crystal  system  theory  remark  H(298 K) − ΣH(free reactants, 298 K) [kJ/mol]
reactant-side complex (MoCl₅ + HOSiH₂OSiH₂OH → Mo(OSiH₂OSiH₂OH)Cl₄ + HCl, gas phase)  doublet; path: proton relay through the neighboring OH; second reactant: a molecular model of a pair of neighbouring silanols; surface modeled: silica  PW6B95-D3(BJ)//ωB97X-D3(BJ)  not checked against measurements  -69.2
reactant complex of the gas-phase abstraction Ru(C6H6)(chd) + CH3 → Ru(cyclo[CH2CHCHCHCHCH])(C6H6) + CH4  doublet; chd: 1,3-cyclohexadiene  r²SCAN-D4//ωB97X-D3(BJ)  not checked against measurements  -2.8